Calculations on B on Si's site next to interstitial C in 4H-SiC (space group P63mc) (4H polytype, charge -1, Cs symmetry, local vibrational mode: the 2nd highest of 3) with r2SCAN yield a kinetic energy distribution (KED) fraction for the B atom in the defect of 0.47, a mode KE fraction on one C (1.57 Å from defect B) of 0.34, a mode KE fraction on one C (1.61 Å from defect B) of 0.09 and an angle of the mode eigenvector to the crystallographic c axis at the defect's boron atom of 16 deg.

Calculations on a pair made of interstitial oxygen and interstitial oxygen (Oᵢ–Oᵢ) in Si-I (charge 0, Cs symmetry, local vibrational mode: the 4th highest of 4) with r2SCAN yield a mode KE fraction on one Si (1.62 Å from defect O) of 0.38, a mode KE fraction on one Si (1.65 Å from defect O) of 0.28, a fraction of the mode's kinetic energy on the other of the two defect O atoms of 0.14, a mode KE fraction on one Si (1.64 Å from defect O) of 0.10 and a proportion of the vibrational mode's kinetic energy carried by one atom of the defect's oxygen pair of 0.07.

Calculations on a pair made of a carbon-for-oxygen substitution and interstitial hydrogen (C_{O}–Hᵢ) in m-HfO₂ (charge -1, at a 4-fold site of O, C1 symmetry, local vibrational mode: the 2nd highest of 2, a bend or wag of H across its bond to C) with r2SCAN yield a kinetic energy distribution (KED) fraction for the H atom in the defect of 0.97.